GeMn₉Si₂ (space group P3̄m1, No. 164) was studied in HSE06 (remark: doubtful), where its average volume per atom equals 16 Å^3/atom. Within MACE-MPA-0 (machine-learned potential), selenium-site iodine (5-fold site) in CaSe₄Y₂ (space group P2/m, No. 10) (1 out of 16) is found to have a substitution energy of 1.1 eV. Within HSE06, Pt substituting for Au (14-fold site) in CaY2Au3 (space group P4/mmm) (1 in 12) is found to have a substitution energy of -0.8 eV. A neutral Ba interstitial in Ba2AuP (space group R-3m) (28-atom cell, from the pure elements) was studied in PBEsol (remark: doubtful), where its formation energy E_f equals 0.0 eV. MoO₃Y (space group Pnma, No. 62) was studied in HISS (remark: not the ground state), where its largest atomic spin magnetic moment equals 1.977 Bohr magnetons. Within HISS, Ba2CaAu (space group R3m) is found to have a density of states within about 0.4 eV of the Fermi energy of 0.944 states/eV per atom. A (010) slab of AgGaTe₃Zn (space group Cm, No. 8) (thickness t = 6.5 Å) was studied in HSE12, where its theoretical direct band gap equals 2.119 eV. CsF₄Fe (space group P4/nmm, No. 129) was studied in HSEsol (remark: not the ground state), where its theoretical largest eigenvalue gap in the neighborhood of the Fermi level equals 3.571 eV, its theoretical electronic gap between occupied and empty levels equals 3.571 eV and its largest atomic spin magnetic moment equals 4.369 Bohr magnetons.